* Rh (Fm-3m), I trapped at a vacancy, vacancies in equilibrium, under 1 bar of I2, if no compound forms: r2SCAN+rVV10 on rescaled r2SCAN geometries (remark: not checked against measurements) log10 of the iodine solubility (atoms per host atom) at 100 °C -35.4, log10 of the iodine solubility (atoms per host atom) at 400 °C -21.7, log10 of the iodine solubility (atoms per host atom) at 800 °C -15.2